First-principles data

DFT-HSE06 run on bixbyite In2O3 (space group Ia-3), Ir on In's site, charge +2, spin 1, on the In site with 6 O at a mean 2.18 Å, about Ci symmetry, nucleus: O with 1 Ir at 2.02 Å and 3 In at 2.22 to 2.28 Å, 2.02 Å from the atom with the most spin, mean of 2 alike finished: ¹⁷O Fermi contact term = -0.25 MHz, anisotropic part b of the ¹⁷O hyperfine interaction (A∥ = a_iso + 2b) = -2.28 MHz, ¹⁷O quadrupole coupling constant = -5.34 MHz, asymmetry parameter of the electric-field-gradient (EFG) tensor = 0.46, Voronoi spin population of the atom = 0.018 electrons, net p-electron spin within the atom's projector augmented-wave sphere = 0.006 electrons
r²SCAN on HSE06 geometries run on m-zirconium dioxide, (Cl_O + Hᵢ) complex, charge +1, spin 1/2, on the O site with 3 Zr at a mean 2.09 Å, about C1 symmetry, nucleus: O with 1 H at 0.97 Å and 3 Zr at 2.21 to 2.27 Å, 2.27 Å from the atom with the most spin (remark: this charge is never the stable one; in a test radical the isotropic part was over 25% off the all-electron value) finished: ¹⁷O Fermi contact term = -1.28 MHz, anisotropic part b of the ¹⁷O hyperfine interaction (A∥ = a_iso + 2b) = -1.88 MHz